Simulation summary

PBEsol ΔSCF on r2SCAN+rVV10 geometries gives a C atom (in C4H12NSi; bonded to 2 H, N and C; one of 2 alike) of the adsorbed product of the step O-H* + SiH2(NEt2)2 → O-SiH2(NEt2)* + HNEt2 on wurtzite ZnO(101̄0) hydroxylated to 3.0 terminal and 3.0 bridging OH plus 3.0 adsorbed H₂O per nm² (coverage 0.75 per nm²) (remark: not checked against measurements; the product may have lower forms) a C 1s XPS binding-energy shift from gaseous BDEAS C bonded to 2 H, N and C of -1.15 eV.
HSE06 predicts that interstitial Ti in diamond cubic Si (Fd-3m) (charge 0, spin 1, about C3v symmetry, nucleus: Si with 4 Si at 2.35 to 2.42 Å and 1 Ti at 2.75 Å, 2.75 Å from the atom with the most spin, mean of 3 alike) (remark: the ground state is unsure; the isotropic part lacks core polarization) has an eigenvalue of A(²⁹Si) closest to zero of 3.89 MHz, a ²⁹Si A-tensor principal component of second-largest magnitude of 4.89 MHz and a largest-magnitude principal component of A(²⁹Si) of -11.0 MHz.
PBEsol on r2SCAN geometries predicts that substitutional Sb on the Ta site in amorphous TaC (mean over sites) (remark: not checked against measurements; a learned potential made the glass) has a substitutional energy with respect to bulk antimony and bulk tantalum of 4.15 eV.
r2SCAN ΔSCF on r2SCAN+rVV10 geometries gives a C atom (in C5H7O2; bonded to H and 2 C, and to C of the surface) of reacted acetylacetone (enol) (split into C5H7O2 (on C) and H (on C)) on bare diamond(100), with symmetric dimers (2×1) (coverage 0.99 per nm²) (remark: other products may be lower) a binding energy Eb of the carbon 1s level with respect to the vacuum level of the surface without adsorbates (calibrated to one measured line) of 290.42 eV, a binding energy offset of the carbon 1s photoemission peak from the substrate's own peak of -0.53 eV, a C 1s BE shift from the substrate line (initial-state part only) of -1.00 eV and a C 1s final-state shift vs. the substrate line of 0.47 eV.
r2SCAN predicts that the (V_Se–Hᵢ) defect complex in zinc monoselenide (charge +1) (remark: such values missed their lab check, which had only other elements) has an average change in zinc 2p binding energy from its perfect-crystal value for 2 atoms 2.0 Å from the defect center (initial-state approximation) of 0.47 eV, an average change in zinc 2p binding energy from its perfect-crystal value for 2 atoms 3.3 Å from the defect center (initial-state approximation) of 0.85 eV, an average change in selenium 3d binding energy from its perfect-crystal value for 4 atoms 3.7 Å from the defect center (initial-state approximation) of 0.27 eV, an average change in selenium 3d binding energy from its perfect-crystal value for 2 atoms 3.8 Å from the defect center (initial-state approximation) of 0.34 eV, an average change in selenium 3d binding energy from its perfect-crystal value for 2 atoms 4.1 Å from the defect center (initial-state approximation) of 0.46 eV and an average change in selenium 3d binding energy from its perfect-crystal value for 4 atoms 4.3 Å from the defect center (initial-state approximation) of 0.48 eV.
rev-vdW-DF2 predicts that the reaction Si3H8* + Cl* → SiH3SiH2SiH2* + HCl* on Ni-terminated δ-Ni2Si(100) (axes b < a < c) precovered with 5.7 Cl per nm² (1.05 nm² cell) (remark: this method missed its lab check on clean surfaces' barriers; the barrier may be too high, as the path starts above the reactants' lowest state; the layer rearranges into a higher form than its reference, and a lower one may exist; close to its periodic image, so may depend on the cell's size; the clean surface's value is doubtful) has an ETS(covered) − ETS(clean), both relative to the gas phase of 2.59 eV.
transition-state theory on rev-vdW-DF2 on r2SCAN+rVV10 geometries gives one Ne atom in amorphous Al₃O₃N network (remark: not checked against measurements; a learned potential made the glass; uncertain by an order of magnitude or more; a real film may be far more permeable; in some cells the top is approximate, as no saddle converged, or what the saddle joins is unconfirmed, or the barrier is only a lower bound for its path) a decadic logarithm of the gas permeability coefficient in mol/(m s Pa), low-concentration limit, 25 °C, median of 5 model cells of -70.3, a decadic logarithm of the gas permeability coefficient in mol/(m s Pa), low-concentration limit, 200 °C, median of 5 model cells of -49.4 and a decadic logarithm of the gas permeability coefficient in mol/(m s Pa), low-concentration limit, 400 °C, median of 5 model cells of -38.9.
r2SCAN-D4//ωB97X-D3(BJ) gives the encounter complex in the gas-phase protolytic reaction of Al(CH₃)₂Cl with PH₃ yielding Al(CH₃)₂(PH₂) and HCl (singlet) (remark: not checked against measurements) a 298 K enthalpy referenced to the isolated reactants of -52.5 kJ mol⁻¹.
rev-vdW-DF2//r2SCAN+rVV10 predicts that the etch step *Pt + *OH + HCl(g) → *Pt-Cl + H2O(g) (HCl turning OH into H2O; once the site has reacted with 1 HCl) on Pt(111), with a quarter layer of O in fcc hollows (2×2) (1.07 nm² cell) (remark: not checked against measurements; its electronic state is in doubt; no saddle was found; the barrier from the intact adsorbed state is unknown) has an effective barrier including desorption, defined as the largest rise from any state to a later state of 0.71 eV.
r2SCAN predicts that a Ga atom (neighbours O at 1.84, 1.87, 1.88 and 1.88 Å; nearest metal Ga at 3.23 Å; 4.31 Å from the defect) at an O vacancy with one H 4.0 Å away (charge 0; as H on metal; the missing O was bonded to 2 In and 2 Ga; the metals nearest to the vacant site are In at 1.7 Å, Zn at 1.8 Å, Ga at 2.2 Å, Ga at 3.2 Å and Ga at 3.6 Å) in a-InGaZnO (In:Ga:Zn = 2:3:1) (remark: not checked against measurements; a learned potential made the glass; it may ionize in a larger cell; this method's Ga and In couplings were 30 to 70% too small in two measured radicals; the isotropic part lacks core polarization; this form is never the stable one in HSE06) has an isotropic component of the ⁶⁹Ga hyperfine coupling tensor of 115 MHz, a ⁶⁹Ga principal hyperfine coupling (smallest in magnitude) of 112 MHz, a ⁶⁹Ga HFC tensor principal value of intermediate magnitude of 112 MHz and a ⁶⁹Ga hyperfine principal value (largest in magnitude) of 121 MHz.
PBEsol on r2SCAN geometries predicts that Be_Sc in cubic scandium trialuminide (Pm3̄m) (rich limits set by the pure elements or spontaneous vacancies, ignoring other compounds) (remark: not checked against measurements) has a Be impurity formation energy in the Al-rich limit, referenced to bulk Be of 1.60 eV and a Be impurity formation energy in the Sc-rich limit, referenced to bulk Be of 3.50 eV.
optB86b-vdW on r2SCAN geometries predicts that Na_Rh in orthorhombic rhodium monosilicide (Pnma) (rich limits set by the pure elements or spontaneous vacancies, ignoring other compounds) (remark: not checked against measurements) has a Na impurity formation energy in the Rh-rich limit, referenced to bulk Na of 3.42 eV and a Na impurity formation energy in the Si-rich limit, referenced to bulk Na of 1.85 eV.
DD-PBE0 on HSE06 geometries predicts that N on O's site next to N on O's site in hexagonal La2O3 (P-3m1) (charge +3, spin 1/2, on the O site with 4 La at a mean 2.39 Å and the O site with 4 La at a mean 2.39 Å, about Ci symmetry, nucleus: La with 6 O at 2.34 to 2.64 Å and 1 N at 2.99 Å, 2.99 Å from the atom with the most spin, mean of 2 alike) has a net unpaired spin inside the atomic Voronoi polyhedron of 0.000 electrons.
r2SCAN gives N diffusion along the Σ7 (321)[-111] symmetric tilt grain boundary in bcc Ta (remark: this method missed its lab check) an activation energy Q for diffusion parallel to [1̄11], incl. any defect formation of 1.36 eV, an activation energy Q for diffusion parallel to [14̄5], incl. any defect formation of 2.14 eV, an activation energy in the easiest direction minus the bulk value of -0.18 eV and a Qgb,min − Q_bulk + E_seg of -0.49 eV.
r2SCAN ΔSCF on r2SCAN+rVV10 geometries predicts that a Zr atom (in C13H17O4Zr; bonded to O and 6 C, and to O of the surface) of the adsorbed product of the step O-Zr(MeCp)2(OMe)* + O3 → O-Zr(MeCp)(OMe)(MeCpO3)* (earlier: Zr(MeCp)2Me(OMe) binds at O-H and loses Me as CH4) on OH-terminated α-cristobalite SiO₂(101) bearing 4.9 single Si–OH groups per square nanometer (coverage 0.61 per nm²) (remark: its lab check passed, but had no case like this; its calibration, in a metal, may not carry over; the product may have lower forms; less sure for a transition metal in a compound) has a binding energy Eb of the zirconium 3d5/2 level with respect to the vacuum level of the surface without adsorbates (calibrated to one measured line) of 187.17 eV.
LAK with a full core hole on r2SCAN geometries gives an O atom (of a hydroxyl; neighbours In at 2.16 Å (which has 6 O), In at 2.25 Å (6 O), Zn at 2.26 Å (5 O), Zn at 2.45 Å (5 O); H at 0.969 Å; 0.97 Å from the defect) at interstitial H (charge +1; as a hydroxyl; nearest metals In at 2.5 Å, Zn at 2.5 Å, Zn at 2.7 Å, Zn at 2.7 Å and In at 2.7 Å) in amorphous InGaZnO₄ quenched at 270 K/ps (1 eV broadening, energy scale calibrated to ZnO's measured peak) (remark: such values missed their lab check; a learned potential made the glass) an O K-edge absorption threshold (taken at a cross-section of 0.25 Mb) of 533.25 eV, an absorption-weighted mean photon energy ⟨E⟩ at the O K edge from 528 to 548 eV of 539.47 eV, an energy position of peak 1 of 2 in the O K-edge X-ray absorption near-edge structure of 535.0 eV and an energy of the 2nd of 2 peaks in the O K-edge XANES of 540.8 eV.
r2SCAN+rVV10 predicts that Ag(111) + 1.2 N/nm² (adsorbed on the bare surface) (0.86 nm² cell) has an average net charge from Bader analysis per added N atom in the fcc hollow position, coordinated by 3 Ag of -0.82 e and an average d(N–Ag) (added N at fcc site, bound to 3 Ag) of 2.071 Å.
rev-vdW-DF2 gives the band of the O-H stretch of OH bonded to two Hf (one mode per cell) at the reacting site after the step O-MoF5* + H2O → O-MoF4(OH)* + HF (earlier: MoF6 binds at O-H and loses F as HF) on hydroxylated monoclinic HfO2(-111), with 2.3 terminal OH and 2.3 bridging OH per nm² (1.3 nm² cell) (remark: other bonds also changed, which the equation doesn't show; the product may have lower forms) a bond length averaged over the stretching bonds of 0.970 Å.
DD-PBE0 on HSE06 geometries predicts that the (Ca_Al–Hᵢ) defect complex in alpha-aluminum(III) oxide (charge -1, spin 1/2, about C1 symmetry, nucleus: Ca with 6 O at 2.07 to 2.29 Å, part of the defect, 2.71 Å from the atom with the most spin) (remark: this charge is never the stable one) has a ⁴³Ca nuclear quadrupole coupling constant of -4.06 MHz and a net unpaired spin inside the atomic Voronoi polyhedron of -0.002 electrons.
transition-state theory on RPBE with PBEsol's prefactor gives a single Au adatom at a B step (with a triangular microfacet) of Pd(111) (remark: the same calculation in r2SCAN+rVV10 missed its lab check on barriers; the slab's magnetism may be an artefact) a terrace hopping rate per path at 25 °C of 2.2e+10 s⁻¹ and a terrace hopping rate per path at 100 °C of 5e+10 s⁻¹.
HSE06 on r2SCAN geometries gives an In atom (with a share of the trapped electrons; neighbours O at 2.09, 2.25 and 2.32 Å; H at 2.21 Å; nearest metal In at 2.88 Å; 1.92 Å from the defect) at an O vacancy with one H 2.5 Å away (charge -1; as H on metal; the missing O was bonded to 3 In; the metals nearest to the vacant site are In at 1.9 Å, In at 2.2 Å, In at 2.4 Å, In at 2.5 Å and Ga at 3.6 Å) in a-InGaZnO (In:Ga:Zn = 5:1:6) (remark: such values missed their lab check, which had only other elements; a learned potential made the glass; it may ionize in a larger cell; metals trap two of the electrons, and in HSE06 such forms are almost never as stable as charge +1; includes a lasting rearrangement of the glass) a ¹¹⁵In C_Q of -392 MHz and an electric field gradient asymmetry parameter of 0.51.
r2SCAN-D4/SMD//B3LYP-D4 gives the aqueous cleavage of the Si-O bond of Si(OH)3-OAs(OH)2 (a cluster model of arsenic-doped oxide) by HF with H3PO4 (3 further explicit waters, etchant at 1 mol/L, its parts already together, associative path) (remark: this method missed its lab check; the change with temperature is unreliable) a log₁₀(k_TST/s⁻¹) per bond (80 °C, [preassociated etchant] = 1 M) of 5.1 and a log₁₀(k_TST/s⁻¹) per bond (160 °C, [preassociated etchant] = 1 M) of 4.3.
G0W0@ωB97X-D3(BJ)//ωB97X-D3(BJ) predicts that gaseous GaCl2(hfac) (name: dichloro(hexafluoroacetylacetonato)gallium) (remark: not checked against measurements) has a binding energy of the occupied level numbered 14 from the HOMO, degenerate sets counted once of 17.5 eV, a binding energy of the occupied level numbered 15 from the HOMO, degenerate sets counted once of 17.7 eV, a binding energy of the occupied level numbered 16 from the HOMO, degenerate sets counted once of 17.8 eV, a binding energy of the occupied level numbered 17 from the HOMO, degenerate sets counted once of 18.5 eV, a binding energy of the occupied level numbered 18 from the HOMO, degenerate sets counted once of 19.6 eV and a binding energy of the occupied level numbered 19 from the HOMO, degenerate sets counted once of 20.0 eV.
r2SCAN with half a core hole gives an O atom (neighbours Ga at 1.82 Å (which has 4 O), Ga at 1.98 Å (5 O), In at 2.22 Å (5 O)) in a-InGaZnO (In:Ga:Zn = 1:4:1) (defect-free, quenched sample 7, 1 eV broadening, energy scale calibrated to ZnO's measured peak) (remark: such values missed their lab check; a learned potential made the glass) an O K-edge absorption threshold (taken at a cross-section of 0.25 Mb) of 532.01 eV, an absorption-weighted mean photon energy ⟨E⟩ at the O K edge from 528 to 548 eV of 539.00 eV, an energy position of peak 1 of 3 in the O K-edge X-ray absorption near-edge structure of 535.2 eV, an energy of the 2nd of 3 peaks in the O K-edge XANES of 539.3 eV and a photon energy at the 3rd of 3 O K-edge absorption maxima of 545.1 eV.
r2SCAN+rVV10 gives Si,Ti co-doped antipolar orthorhombic Pbca HfO₂ with 6.25% Si and 6.25% Ti on the cation sites (stress-free, one quasi-random Hf28Si2Ti2O64 cell) (remark: not checked against measurements) a smallest of the three pseudocubic lattice parameters of 4.948 Å, a middle pseudocubic lattice parameter of 5.036 Å and a longest pseudocubic lattice parameter of 5.168 Å.
r2SCAN gives Pt_Ge in α-quartz germanium(IV) oxide (P3₁21) (remark: the spin is unsure) a local magnetic moment on the Pt atom in charge state 0, within its PAW sphere of 0.96 Bohr magnetons, a local magnetic moment on the Pt atom in charge state -1, within its PAW sphere of 0.56 Bohr magnetons and a local magnetic moment on the Pt atom in charge state -3, within its PAW sphere of 0.60 Bohr magnetons.
r2SCAN predicts that an O atom (bonded to 3 In and 1 Zn; 3.39 Å from the defect) at an O vacancy holding two H (charge 0; as two H on metals; the missing O was bonded to 1 In, 2 Ga and 1 Zn; nearest metals Ga at 1.7 Å, Zn at 1.8 Å, In at 2.2 Å, Ga at 3.1 Å and In at 3.7 Å) in a-InGaZnO (In:Ga:Zn = 2:1:1) (remark: such values missed their lab check; a learned potential made the glass) has a ¹⁷O QCC (C_Q) of 2.54 MHz and an electric field gradient asymmetry parameter of 0.25.
optB88-vdW//rev-vdW-DF2 predicts that CNH₂* → CNH* + H*, Al/Cu-terminated η2-CuAl(001), axes b < c < a (remark: not checked against measurements) has a surface reaction energy ΔE, each adsorbate in its own cell of -0.03 eV.
HISS gives dangling bond on a germanium atom with two Ge and one O nearest neighbors, in the vicinity of the GeO₂/Ge(001) interface (0.9 Å into the Ge from interface 1, total charge 0, reaction: Ge• + NH3 → Ge-NH2 + H) (remark: one path at one site in one model; the dangling bond's spin starts on another atom; the bonds that change differ from those named; the released atom ends up bonded, not free; not checked against measurements) a forward activation energy of 1.90 eV, an activation energy for the reverse reaction, Ea,r of 0.45 eV and a reaction energy, ΔE of 1.45 eV.
HSE06 predicts that S_N in aluminium nitride (net spin 0 μB at charge +1 and 1 μB at charge 0) (remark: from an extrapolated curve; such values missed their lab check) has a relaxation energy in charge state 0, from the equilibrium geometry of charge state +1 of 1.23 eV and a Huang–Rhys factor on the q = 0 potential energy surface, starting from the q = +1 structure of 21.
LAK on r2SCAN geometries predicts that an O atom (bonded to 3 In and 1 Zn; 3.19 Å from the defect) at an O vacancy with one H 3.3 Å away (charge -1; as H on metal; the missing O was bonded to 3 In and 1 Zn; the metals nearest to the vacant site are In at 1.7 Å, In at 2.1 Å, In at 2.5 Å, In at 2.7 Å and Zn at 3.7 Å) in amorphous In-Ga-Zn oxide (In:Ga:Zn = 3:1:2) (remark: such values missed their lab check; a learned potential made the glass; it may ionize in a larger cell; metals trap two of the electrons, and in HSE06 such forms are almost never as stable as charge +1) has a ¹⁷O QCC (C_Q) of 2.11 MHz.
r2SCAN on PBEsol geometries gives random substitution of ruthenium by tantalum in hexagonal elemental ruthenium (P6₃/mmc) (12.0 per 100 lattice sites) an approximate relative contribution of ruthenium to the PDOS at EF of 91 % and an approximate relative contribution of tantalum to the PDOS at EF of 9 %.